Crystal, System, Method, Result
second transition state in the aqueous cleavage of the Si-N bond of Si(OH)3-NH2 (a cluster model of silicon nitride) by HF with acetic acid, "3 further explicit waters, etchant at 1 mol/L, its parts already together, associative path; at this point: Si-N breaks", ωB97M-V/SMD//B3LYP-D4, Si–N(leaving group) Wiberg bond index 0.11; central Si atomic charge (IAO) 1.97 e; IAO-derived partial atomic charge on the N being displaced -0.84 e
"first intermediate (IM1) in the aqueous reaction of the HF₂⁻ ion with Si(NHSiH₃)₂(NH₂)-NHSiH₃ (silicon nitride cluster model, Si-N cleavage)", "3 further explicit waters, etchant at 1 mol/L, associative path; at this point: adduct", ωB97M-V/SMD//B3LYP-D4, "Si–N(leaving group) Wiberg bond index 0.75; central Si atomic charge (IAO) 1.74 e; IAO-derived partial atomic charge on the N being displaced -1.18 e; WBI(Si–F, new bond) 0.43"
third intermediate in the aqueous cleavage of the Si-N bond of SiF3-N(SiH3)2 (a cluster model of silicon nitride) by HF, "3 further explicit waters, etchant at 1 mol/L, associative path; at this point: adduct", ωB97M-V/SMD//B3LYP-D4, "Si–N(leaving group) Wiberg bond index 0.40; central Si atomic charge (IAO) 1.98 e; IAO-derived partial atomic charge on the N being displaced -1.09 e; WBI(Si–O, new bond) 0.43"
aqueous Si(NH2)2-NH in the ring Si(NH2)2NH(SiH2NH)3, before any attack on the bond shown by the dash, ωB97M-V/SMD//B3LYP-D4, Si–N(leaving group) Wiberg bond index 0.75; central Si atomic charge (IAO) 1.73 e; IAO-derived partial atomic charge on the N being displaced -1.20 e; HOMO eigenvalue -9.228 eV; LUMO level (possibly a diffuse orbital) 0.846 eV